{"compound": "BaGeSi3O9", "space_group": "P-6c2, No. 188", "system": "point defect Si_Ge", "method": "r2SCAN with HSE06 band edges", "number of unpaired electrons in the +1 charge state": 1, "number of unpaired electrons in the 0 charge state": 0.00}
{"compound": "chalcopyrite CuInTe2", "system": "point defect V_Te", "method": "r2SCAN+rVV10 with HSE06 band edges", "number of unpaired electrons in the 0 charge state": 0.00, "number of unpaired electrons in the -1 charge state": 1, "number of unpaired electrons in the -2 charge state": 0.00}
{"compound": "magnesium mercury oxide MgHgO2", "space_group": "R-3m, No. 166", "system": "point defect O_i", "method": "r2SCAN with HSE06 band edges", "number of unpaired electrons in the +1 charge state": 1, "number of unpaired electrons in the 0 charge state": 0.00, "number of unpaired electrons in the -2 charge state": 0.00}
{"compound": "Cu2ZnGeTe4", "space_group": "I-4", "system": "Ni on Zn's site", "method": "r2SCAN+rVV10 with HSE06 band edges", "number of unpaired electrons in the 0 charge state": 2, "number of unpaired electrons in the -1 charge state": 1}
{"compound": "gallium aluminum arsenide Ga7AlAs8", "space_group": "F-43m, No. 216", "system": "point defect Mn_Ga, site 4a at 0 0 0", "method": "r2SCAN with HSE06 band edges", "remark": "further charges may be stable", "number of unpaired electrons in the 0 charge state": 4, "number of unpaired electrons in the -1 charge state": 5}
{"compound": "lithium niobium oxide Li8Nb2O9", "space_group": "P-1, No. 2", "system": "point defect Nb_i", "method": "r2SCAN with HSE06 band edges", "number of unpaired electrons in the +5 charge state": 0.00, "number of unpaired electrons in the +2 charge state": 1, "number of unpaired electrons in the +1 charge state": 2, "number of unpaired electrons in the 0 charge state": 3}
{"compound": "indium titanium oxide In2Ti2O7", "space_group": "C2/m, No. 12", "system": "point defect V_Ti", "method": "r2SCAN with HSE06 band edges", "remark": "further charges may be stable", "number of unpaired electrons in the +3 charge state": 1, "number of unpaired electrons in the +2 charge state": 0.00, "number of unpaired electrons in the +1 charge state": 1, "number of unpaired electrons in the 0 charge state": 0.00, "number of unpaired electrons in the -1 charge state": 1, "number of unpaired electrons in the -2 charge state": 0.00}
{"compound": "lead zirconium titanium oxide Pb2ZrTiO6", "space_group": "R3m, No. 160", "system": "point defect Al_Ti", "method": "r2SCAN with HSE06 band edges", "remark": "further charges may be stable", "number of unpaired electrons in the +1 charge state": 0.00, "number of unpaired electrons in the 0 charge state": 1, "number of unpaired electrons in the -1 charge state": 0.00}
{"compound": "strontium tin vanadium oxide SrSnV2O8", "space_group": "C2/c, No. 15", "system": "point defect Vac_Sn", "method": "r2SCAN with HSE06 band edges", "remark": "further charges may be stable", "number of unpaired electrons in the +3 charge state": 1, "number of unpaired electrons in the +2 charge state": 0.00, "number of unpaired electrons in the +1 charge state": 1, "number of unpaired electrons in the 0 charge state": 0.00, "number of unpaired electrons in the -1 charge state": 1, "number of unpaired electrons in the -2 charge state": 0.00}
{"compound": "BaSi2O5", "space_group": "Pnma", "system": "K on Ba's site", "method": "r2SCAN with HSE06 band edges", "remark": "further charges may be stable", "number of unpaired electrons in the 0 charge state": 1, "number of unpaired electrons in the -1 charge state": 0.00}
{"compound": "chalcopyrite InGaAs2", "system": "point defect Ni_Ga", "method": "r2SCAN+rVV10 with HSE06 band edges", "number of unpaired electrons in the 0 charge state": 3, "number of unpaired electrons in the -1 charge state": 2}
{"compound": "δ-GeS2", "space_group": "I4_1/acd, No. 142", "system": "point defect Al_Ge", "method": "r2SCAN+rVV10 with HSE06 band edges", "remark": "further charges may be stable", "number of unpaired electrons in the 0 charge state": 1, "number of unpaired electrons in the -1 charge state": 0.00}
{"compound": "BaZn(CO3)F2", "space_group": "P63/m", "system": "Li on Zn's site", "method": "r2SCAN with HSE06 band edges", "remark": "further charges may be stable", "number of unpaired electrons in the 0 charge state": 1, "number of unpaired electrons in the -1 charge state": 0.00}
{"compound": "strontium gold oxide SrAu2O4", "space_group": "I4_1/a, No. 88", "system": "point defect H_i", "method": "r2SCAN with HSE06 band edges", "number of unpaired electrons in the +1 charge state": 0.00, "number of unpaired electrons in the 0 charge state": 1, "number of unpaired electrons in the -1 charge state": 0.00}
{"compound": "Ca3Ga2P4", "space_group": "C2/c", "system": "Ga on Ca's site, site 4e at 0 0.1 0.25", "method": "r2SCAN with HSE06 band edges", "remark": "further charges may be stable", "number of unpaired electrons in the +1 charge state": 0.00, "number of unpaired electrons in the 0 charge state": 1, "number of unpaired electrons in the -1 charge state": 0.00}
{"compound": "strontium phosphide Sr3P4", "space_group": "Fdd2, No. 43", "system": "point defect V_P, site 16b at 0.09 0.17 0.99", "method": "r2SCAN+rVV10 with HSE06 band edges", "remark": "further charges may be stable", "number of unpaired electrons in the +1 charge state": 0.00, "number of unpaired electrons in the 0 charge state": 1}
{"compound": "LaBi3Te6", "space_group": "P21/m", "system": "interstitial Bi", "method": "r2SCAN+rVV10 with HSE06 band edges", "number of unpaired electrons in the +3 charge state": 0.00, "number of unpaired electrons in the +2 charge state": 1, "number of unpaired electrons in the +1 charge state": 0.00}
{"compound": "yttrium cobalt oxide YCo3O6", "space_group": "C2/m, No. 12", "system": "vanadium substitutional on cobalt, site 4h at 0 0.17 0.5", "method": "r2SCAN with HSE06 band edges", "number of unpaired electrons in the +2 charge state": 0.00, "number of unpaired electrons in the +1 charge state": 1, "number of unpaired electrons in the 0 charge state": 2, "number of unpaired electrons in the -1 charge state": 5, "number of unpaired electrons in the -3 charge state": 5}
{"compound": "rubidium copper titanium sulfide Rb2Cu2TiS4", "space_group": "P4_2/mcm, No. 132", "system": "point defect Ti_Cu", "method": "r2SCAN with HSE06 band edges", "number of unpaired electrons in the +2 charge state": 1, "number of unpaired electrons in the +1 charge state": 2, "number of unpaired electrons in the -1 charge state": 0.00}
{"compound": "barium copper cadmium sulfide Ba2Cu2Cd2S5", "space_group": "C2/m, No. 12", "system": "point defect V_Ba", "method": "r2SCAN with HSE06 band edges", "remark": "further charges may be stable", "number of unpaired electrons in the -1 charge state": 1, "number of unpaired electrons in the -2 charge state": 0.00}
{"compound": "Cu3NbSe2S2", "space_group": "Cmm2, No. 35", "system": "point defect Cu_Nb", "method": "r2SCAN with HSE06 band edges", "number of unpaired electrons in the +1 charge state": 1, "number of unpaired electrons in the 0 charge state": 2, "number of unpaired electrons in the -1 charge state": 3, "number of unpaired electrons in the -2 charge state": 2}
{"compound": "alpha-SrSiO3", "space_group": "C2/c, No. 15", "system": "point defect V_O, site 8f at 0.22 0.41 0.38", "method": "r2SCAN with HSE06 band edges", "remark": "further charges may be stable", "number of unpaired electrons in the +2 charge state": 0.00, "number of unpaired electrons in the +1 charge state": 1, "number of unpaired electrons in the 0 charge state": 0.00}
{"compound": "baddeleyite-type NbON", "space_group": "P21/c", "system": "Ti on Nb's site", "method": "r2SCAN with HSE06 band edges", "number of unpaired electrons in the 0 charge state": 1, "number of unpaired electrons in the -1 charge state": 0.00}
{"compound": "CaBr2·6H2O", "space_group": "P321, No. 150", "system": "point defect La_Ca", "method": "r2SCAN+rVV10 with HSE06 band edges", "remark": "further charges may be stable", "number of unpaired electrons in the +1 charge state": 0.00, "number of unpaired electrons in the 0 charge state": 1}